{"formula": "LaY2Ga", "sg": "P4/mmm", "xc": "r2SCAN+D3(BJ)-ATM", "density of states N(E) averaged over approximately E_F ± 0.2 eV [states/eV per atom]": 0.871, "average electron speed at the Fermi level [10⁵ m/s]": 3.354}
{"formula": "tetragonal Sn4Ni", "sg": "I4/mmm", "xc": "PBEsol", "calculated band gap [eV]": 0.00}